| Formula | Theory | Remark | Result |
|---|---|---|---|
| Fm3̄m SrSe (100)/P6₃/mmc Li₃As (0001) junction | r2SCAN+rVV10 | - | work of separation 0.47 J/m^2; closest atomic contact across the interface 2.52 Å; interface dipole 0.08 eV |
| C2/c Pd5B2(11-1) on Fm-3m RbBr(100) | r2SCAN+rVV10 | this method failed a lab check: work of separation | work of separation 0.59 J/m^2 |
| bilayer SrCl₂O₄ | r2SCAN+rVV10 | - | work of separation 0.309 J/m^2; interlayer sliding stiffness 31.8 GPa/nm; van der Waals gap (nucleus to nucleus) 1.762 Å |
| P3̄m1 TiS₂ (0001)/C2/m ZnV₂O₆ (101̄) junction | r2SCAN+rVV10 | - | work of separation 0.32 J/m^2; closest atomic contact across the interface 2.97 Å; interface dipole -0.23 eV |